{"compound": "Si dangling bond backed by two C and one N near the nitrided SiO2/4H-SiC(11-20) interface", "system": "0.6 Å into the 4H-SiC from interface 1, total charge 0, reaction: Si• + HF → Si-F + H", "method": "HISS", "remark": "one path at one site in one model; not checked against measurements", "Ea (forward) [eV]": 0.93}
{"compound": "O₂Si-back-bonded Si dangling bond near the SiO2/Si(110) interface", "system": "1.4 Å into the amorphous SiO2 from interface 1, total charge 0, reaction: Si-H + HF → Si-F + H2", "method": "RPBE", "remark": "one path at one site in one model; not checked against measurements", "Ea (forward) [eV]": 1.48}